First-principles data

KCdAs (P4/nmm); r2SCAN+rVV10; net magnetic moment μ 0.0 Bohr magnetons per atom
LiIrPtIn$_{4}$ (P4/mmm); DFT (PBEsol); intrinsic resistivity at 300 K 9 micro-ohm cm
Ca$_{6}$La$_{6}$O$_{3}$(BO$_{3}$)$_{7}$F$_{3}$ (P$\bar{6}$); DFT (r2SCAN); density 4.56 g/cm³; cohesive energy 6.64 eV/atom
TlBiCl$_{4}$ (P2/c); r2SCAN+rVV10; ΔH$_{f}$ -1.2 eV/atom
BaGaO(BO$_{3}$) (P3); PBE0; ΔH$_{f}$ -2.5 eV/atom
SiCl2 (Pnma); optB86b-vdW; net magnetic moment μ 0.0 Bohr magnetons per atom
LuRh2In (Fm-3m); DFT (r2SCAN); intrinsic resistivity at 300 K 11 micro-ohm cm
Ba$_{2}$Pt (R$\bar{3}$m); DFT (r2SCAN); mean atomic volume 46 Å³/atom
ScAg2 (I4/mmm); DFT (r2SCAN); mean atomic volume 19 Å³/atom
BaGaSi (P6/mmm); DFT (r2SCAN); net magnetic moment μ 0.0 Bohr magnetons per atom
Sr$_{3}$LaPd$_{4}$ (Im$\bar{3}$m), without spin polarization; DFT (r2SCAN); computed E$_{g}$ 0.0 eV
AlSiF$_{7}$ (Imma), temperature: 300; DFT (r2SCAN); proportion of heat-carrying phonon scattering due to four-phonon interactions in an r2SCAN BTE calculation at 300 K 25 %; κ-weighted median phonon MFP (r2SCAN, BTE, 300 K) 9.7 nm
Sc$_{5}$Sn$_{3}$ (P6$_{3}$/mcm); r2SCAN, from the Fermi surface; ⟨ħω_p⟩ 1.65 eV
MgCu$_{2}$Ge (Fm$\bar{3}$m); DFT (r2SCAN); flat-surface absorptance averaged over the solar spectrum 37 %; negative of the ratio of the real to the imaginary part of the permittivity at 633 nm 0.00; spectral reflectance at 633 nm 58 %; visible light transmittance of a film 10 nm thick 10 %; reflectance difference between polarizations at 633 nm 0 points; middle principal plasma frequency normalised by the highest 1
HfSn$_{2}$S$_{6}$ (P$\bar{3}$1m); hybrid DFT (HSE06); computed E$_{g}$ 1.5 eV
Cd2SI2 (R-3m); r2SCAN+rVV10; net magnetic moment μ 0.0 Bohr magnetons per atom